GaN, V_Ga, net spin moment: 0 μB for charge +1, 1 μB for charge 0, metastable defect configuration for charge 0 | HSE06 hybrid DFT (remark: the spin is unsure; may be a broken-symmetry spin state; the carrier's state changes on the way, so the curve is extrapolated; the carrier changes its orbital on the way; from an extrapolated curve; such barriers missed their lab check, and real ones can be far lower) | classical electron trapping barrier from configuration-coordinate potential energy curves, defect charge +1 before capture 2.22 eV
glassy ZnSnO3, reaction Zn-O + NH3 → Zn-NH2 + H-O of one molecule with one Zn-O bond, at one 1.96 Å bond picked for a low product, with the attacked Zn bonded to 4 O, and the leaving O to 3 Zn and 1 Sn at angles of 98°, 109° and 148° to the bond | rev-vdW-DF2 on r2SCAN+rVV10 geometries (remark: barely checked against measurements; a learned potential made the glass; other bonds change too; probably about 0.2 eV too low, to judge by coupled cluster on molecules; the search is unsure in glasses with a metal; includes the molecule's move from another atom, where it may react more easily; the attacked bond doesn't fully break) | transition-state energy above the molecule's lowest state beside the bond 1.05 eV
amorphous In-Ga-Zn oxide (In:Ga:Zn = 1:1:4), O atom (bonded to 4 Zn; 2.62 Å from the defect) at an O vacancy holding one H (charge -1; as H on metal; the missing O was bonded to 1 In and 2 Zn; nearest metals Zn at 1.6 Å, Zn at 1.8 Å, In at 1.8 Å, Zn at 2.8 Å and In at 2.9 Å) | LAK on r2SCAN geometries (remark: such values missed their lab check; a learned potential made the glass; metals trap two of the electrons, and in HSE06 such forms are almost never as stable as charge +1) | ¹⁷O quadrupolar coupling constant C_Q 1.32 MHz
amorphous oxide with a metal composition of In:Ga:Zn = 4:1:1, O atom (bonded to 2 In and 1 Ga; 3.84 Å from the defect) at an O vacancy with one H 3.6 Å away (charge -1; as H on metal; the missing O was bonded to 2 In, 1 Ga and 1 Zn; the metals nearest to the vacant site are Zn at 1.8 Å, In at 1.8 Å, Zn at 2.5 Å, In at 2.7 Å and In at 3.5 Å) | LAK on r2SCAN geometries (remark: such values missed their lab check; a learned potential made the glass; it may ionize in a larger cell; metals trap two of the electrons, and in HSE06 such forms are almost never as stable as charge +1) | ¹⁷O quadrupolar coupling constant C_Q 4.67 MHz
Nb_Cu in a-Cu50Ta50, mean of the per-site values | PBEsol on r2SCAN geometries (remark: not checked against measurements; a learned potential made the glass; only 1 site gave a value; sites were chosen for an easy hop of the host's atom) | dopant–vacancy pair binding energy, adjacent Cu vacancy, positive if attractive -0.15 eV | barrier to jump into a neighbouring Cu vacancy 0.61 eV
tetragonal TiSrO3 (space group I4/mcm, #140), Mo_Ti, charge 0, spin 1, about C4h symmetry, nucleus: Ti with 6 O at 1.93 to 2.00 Å, 3.93 Å from the atom with the most spin, mean of 4 alike | r2SCAN on HSE06 geometries (remark: some of the distortion may be the host's own) | net spin within the atom's Voronoi cell 0.046 electrons
baddeleyite-type HfO2, W_Hf–C_O center, S = 1/2 center of charge -1 and roughly C1 symmetry, on the O site coordinated by 4 Hf at 2.20 Å on average | HSE06 hybrid DFT | total spin-up minus spin-down population of the C atoms -0.06 electrons | total spin-up minus spin-down population of the Hf atoms 0.02 electrons | total spin-up minus spin-down population of the O atoms 0.21 electrons | total spin-up minus spin-down population of the W atoms 0.83 electrons
single interstitial V atom in a-W64B20N16, atom relaxed after insertion at the largest voids, unweighted mean over sites | PBEsol on r2SCAN geometries (remark: not checked against measurements; a learned potential made the glass) | dissolution energy relative to bulk V -0.65 eV
As_Ga centre near the interface of HfO2-capped GaAs(110), d = 1.1 Å from interface 2 on the GaAs side, lower GaAs (110) face contacting HfO2, 3×As + 1×O coordination | HSE06 hybrid DFT (remark: one site in one model; one charge is only metastable; includes a wider rearrangement of the stack; the defect moves or rebonds away from this site; not converged with the cell's size; this method missed its lab check) | -2/-4 trap level above the valence band edge of amorphous HfO2 4.57 eV | trap depth below the conduction band of amorphous HfO2, -2/-4 transition 0.99 eV | E(-3/-4) − EV, with EV of GaAs 1.45 eV | trap depth below the GaAs conduction band edge, -3/-4 transition -0.20 eV | -3/-4 trap level above the valence band edge of amorphous HfO2 4.56 eV | trap depth below the conduction band of amorphous HfO2, -3/-4 transition 0.99 eV
bixbyite In2O3 (space group Ia-3), Tc on In's site, charge +1, spin 3/2, on the In site with 6 O at a mean 2.18 Å, about S6 symmetry, nucleus: In with 6 O at 2.12 to 2.22 Å, 3.84 Å from the atom with the most spin, mean of 6 alike | DD-PBE0 on HSE06 geometries | e²Qq/h of ¹¹⁵In -122 MHz | net spin within the atom's Voronoi cell 0.003 electrons
hydroxylated α-cristobalite SiO2(101) with 4.9 single silanols per nm², reaction O-SiHMe2* + O3 → O-SiHMe(OOOMe)* (oxidant's insertion; following O-H* + SiH2Me2 → O-SiHMe2* + H2; the grafted Si is bonded to one O of the surface), A = 1.63 nm² per surface cell | r2SCAN+rVV10 (remark: other bonds change too) | zero-point vibrational energy (ZPVE) correction to the barrier height, measured from the adsorbed state -0.02 eV | zero-point correction to ETS, with the separated reactants as the zero of energy 0.00 eV | change in the product's energy relative to the separated reactants on including ZPE 0.16 eV
pristine Au(111), ordered monolayer of the sulfonic acid C4H10O3S (R-SO3H → RSO3* + ½ H2, R = butyl), coverage 3.43 molecules nm⁻², 1 per surface cell | rev-vdW-DF2 (remark: not checked against measurements; without the herringbone reconstruction) | energy change per molecule on reaction of the gas with the uncoated surface (negative if energy is released) -0.30 eV | energy change per unit area on reaction of the gas with the uncoated surface (negative if energy is released) -1.0 eV/nm² | work function of the surface without the monolayer 5.46 eV
gas-phase ion-pair formation e⁻ + CrO2(NEtMe)2 → CrO(NEtMe)2⁺ + O⁻ + e⁻ | B2GP-PLYP-D3(BJ)//ωB97X-D3(BJ) (remark: not checked against measurements; the double hybrid and the other functionals disagree) | minimum energy thermochemically required for the reaction at 0 K 12.98 eV
the gas-phase abstraction Ir(acac)(cod) + CH3 → Ir(cyclo[CH2CH2CHCHCH2CHCHCH])(acac) + CH4, acac: acetylacetonate, cod: 1,5-cyclooctadiene | PW6B95-D3(BJ)//ωB97X-D3(BJ) (remark: the same calculation in ωB97M-V missed its lab check on transition metals' reaction enthalpies) | 298 K reaction enthalpy -66.2 kJ/mol
amorphous oxide with a metal composition of In:Ga:Zn = 2:3:1, O atom (bonded to 1 In and 2 Ga; to 1 In and 3 Ga without the defect; 2.60 Å from the defect) at an O vacancy holding one H (charge -1; as H on metal; the missing O was bonded to 1 In, 2 Ga and 1 Zn; nearest metals Zn at 1.6 Å, Ga at 2.0 Å, Ga at 2.1 Å, In at 2.5 Å and Ga at 2.9 Å) | r2SCAN meta-GGA (remark: not checked against measurements; a learned potential made the glass; it may ionize in a larger cell; metals trap two of the electrons, and in HSE06 such forms are almost never as stable as charge +1; without the cell's charged background, about 0.2 eV higher per unit of positive charge; with the core hole its sign may differ) | O 1s binding energy shift in the initial-state approximation, relative to the O mean in the pristine film -0.25 eV | initial-state chemical shift of the O 1s XPS binding energy from the same atom's defect-free value 0.01 eV
capacitor at V = 0 (film: wurtzite ZnO (0001), both electrodes: TiC (111) with Ti termination), 8 cation planes thick, rock-salt TiC strained to fit the film, single domain, planes counted from the interface that the polarization points away from | r2SCAN+rVV10 (remark: not checked against measurements; the electrode is strained by up to 5.7%; an interface reacted) | out-of-plane polar displacement of cations relative to anions in cation layer 1 0.73 angstrom | out-of-plane polar displacement of cations relative to anions in cation layer 2 0.70 angstrom | out-of-plane polar displacement of cations relative to anions in cation layer 3 0.68 angstrom | out-of-plane polar displacement of cations relative to anions in cation layer 4 0.66 angstrom | out-of-plane polar displacement of cations relative to anions in cation layer 5 0.66 angstrom | out-of-plane polar displacement of cations relative to anions in cation layer 6 0.66 angstrom
4H-SiC, Er_Si, 4H, site Si_k, q = +1, 2S = 2 | PBEsol (partly with r2SCAN force constants) + T-matrix (remark: not checked against measurements; the defect's scattering is probably a little low; a charged defect's resonance can depend on the cell's size; leaves out scattering by the defect's spin or reorientation; rough, as its electronic state depends on the k-points; sensitive to a small gap between the defect's levels) | frequency of the lowest phonon-scattering resonance, sharp or broad, determined from scattering phase shifts 2.4 THz
gaseous VCpF⁻, quintet, anion of: (cyclopentadienyl)fluorovanadium | B2GP-PLYP-D3(BJ)//ωB97X-D3(BJ) (remark: the triplet is spin-contaminated, so the true gap may differ much; a ground state's spin is unsure; the ion is at best metastable) | spin-state splitting E_triplet − E_quintet (no ZPE) 0.03 eV
the gas-phase dissociative electron attachment e⁻ + NbF4(OtBu) → NbF3(OtBu)⁻ + F | B2GP-PLYP-D3(BJ)//ωB97X-D3(BJ) (remark: not checked against measurements) | minimum energy thermochemically required for the reaction at 0 K 4.32 eV
pristine Ni(111), ordered monolayer of the phosphonic acid C11H23O3P (R-PO(OH)2 → RPO3H* + ½ H2, R = undec-10-enyl), coverage 3.85 molecules nm⁻², 1 per surface cell | r2SCAN+rVV10 on rev-vdW-DF2 geometries (remark: not checked against measurements; uncertain by about 0.2 μB) | change in the ferromagnetic slab's spin magnetic moment on monolayer formation 0.2 μB per molecule
one Re adatom on H/Si(100)-(2×1) with H–Si–Si–H dimers, reactive adsorption included | r2SCAN+rVV10 (remark: this method missed its lab check; an atom lies within the surface; it reacts with the surface, and a lower structure may well be missing) | adatom binding energy Eb, free-atom reference (positive = bound) 5.02 eV
cubic RuSi (space group Pm-3m, #221), Y_Si, rich limits from the elemental reference phases or the onset of spontaneous vacancy formation, neglecting secondary compound phases | RPBE on r2SCAN geometries (remark: not checked against measurements) | defect formation energy of dissolved Y, Ru-rich chemical potentials, bulk Y reference 0.54 eV | defect formation energy of dissolved Y, Si-rich chemical potentials, bulk Y reference 1.01 eV
capacitor at V = 0 (film: wurtzite Al0.67Sc0.33N (0001), both electrodes: TiN (111) with Ti termination), 8 cation planes thick, ordered alloy with zigzag chains of the rarer cation, rock-salt TiN strained to fit the film, single domain, with 1/3 F added for each outermost cation at its top interface, polarized toward the top interface | HSE06 band edges on the r2SCAN+rVV10 line-up (remark: this method missed its lab check; the electrode is strained by up to 5.6%) | n-type Schottky barrier with polarisation pointing away from the interface 0.92 eV | electron SBH at the interface on the head side of the polarization vector 1.62 eV | hole Schottky barrier height with polarization pointing away from the interface 3.30 eV | hole Schottky barrier height with polarization pointing toward the interface 2.61 eV
alpha-Al2O3, Na_Al, overall spin moment 2 μB when the defect charge is 0, 1 μB when it is -1 | HISS + one-dimensional multiphonon theory with HSE06 coupling (remark: the carrier changes its orbital on the way; from an extrapolated curve; near or past the s-wave limit, so it only shows fast capture; such values missed their lab check badly, and real capture can be far faster) | direct multiphonon hole capture cross-section at room temperature, charge state -1 1.1e-13 cm²
CuAl2 (space group I4/mcm), free-standing 1.12 nm thick (101) film, 18 atomic layers, both faces Al-terminated and cut 0.34 Å above the next Cu layer, with 4.3 H atoms/nm² adsorbed in an ordered layer on the top face, 300 K, current along [010] | PBEsol on rescaled r2SCAN geometries (remark: not checked against measurements) | width-normalised ballistic conductance for a chemical potential shift of -0.2 eV 8.38 G₀/nm | width-normalised ballistic conductance for a chemical potential shift of -0.1 eV 8.45 G₀/nm | width-normalised ballistic conductance for a chemical potential shift of +0.1 eV 7.61 G₀/nm | width-normalised ballistic conductance for a chemical potential shift of +0.2 eV 7.68 G₀/nm
aqueous reduction reaction [Ni(NH3)4(H2O)2]³⁺ + e⁻ ⟶ [Ni(NH3)4(H2O)2]²⁺ | LC-ωPBE-D3(BJ)/SMD//B3LYP-D4 with no outer waters and a literature proton hydration energy (remark: the same calculation in ωB97M-V/SMD missed its lab check; the method's mean absolute error on like measurements is 0.44 V) | standard reduction potential vs. SHE 1.83 V
hydroxylated monoclinic ZrO2(-111), with 4.5 bridging OH per nm², surface Zr atom (bonded to 6 O, and to N of the adsorbate; 1.3 Å below the adsorbate-free surface's top heavy atom) beside the adsorbed product of the step O-H* + O-Hf(NEtMe)3* → (O)2Hf(NEtMe)2* + HNEtMe (earlier: Hf(NEtMe)4 binds at O-H and loses NEtMe as HNEtMe), coverage 0.75 per nm² | r2SCAN on r2SCAN+rVV10 geometries (remark: the product may have lower forms) | Zr Bader charge (ground state) 2.62 e | final-state Bader charge of Zr, including the core-hole charge 2.64 e
indium zinc oxide (amorphous, 1 In per 1 Zn), In atom (bonded to 5 O; 2.95 Å from the defect) at interstitial H (charge -1; as a hydroxyl; nearest metals Zn at 2.5 Å, Zn at 2.5 Å, In at 2.6 Å, In at 2.9 Å and In at 3.1 Å) | r2SCAN meta-GGA (remark: such values missed their lab check, which had only other elements; a learned potential made the glass; it may ionize in a larger cell; metals trap two of the electrons, and in HSE06 such forms are almost never as stable as charge +1; includes a lasting rearrangement of the glass) | ¹¹⁵In C_Q 282 MHz | electric field gradient asymmetry parameter 0.89
a CuInP2S6-type monolayer of AgScP2S6, relaxed from a polar start, dipole pointing up | PBEsol with spin-orbit coupling (remark: not checked against measurements; it has no polar well) | valence band maximum relative to the vacuum above (at M) -6.059 eV | conduction band minimum at K relative to the top vacuum level -4.186 eV
MoH2Cp2* → MoH2(Cp)* + (Cp)* on Mo(110) precovered with 11.4 O per nm², in-plane cell area 1.75 nm² | optB88-vdW//rev-vdW-DF2 (remark: the same calculation in rev-vdW-DF2 missed its lab check on clean surfaces' barriers; the layer has a lower arrangement that the search missed; the barrier may be far too high, as the path may not begin at the reactant's lowest pose; the saddle has no imaginary mode on a rigid slab; the layer rearranges into a higher form than its reference, and a lower one may exist; the clean surface was searched harder than the layer) | transition-state energy relative to that on the clean surface, both referenced to the gas phase 2.74 eV
a-InGaZnO4 (cooled at 3 K/ps) with interstitial O | HSE06 hybrid DFT (remark: a learned potential made the glass; not checked against measurements; it may sooner change its charge at most sites; a lower hop is often missed) | standard deviation over sites of the lowest single-hop barrier (charge 0, the O-O bond passes to another pair of O) 0.26 eV
the gas-phase oxidative addition NbCp(CO)3 + H2O → NbHCp(OH)(CO)3 | ωB97X-D3(BJ) | molar reaction entropy ΔrS at T = 298 K and p = 1 bar -151.6 J/(mol K) | reaction zero-point energy change ΔE_ZPE -0.5 kJ/mol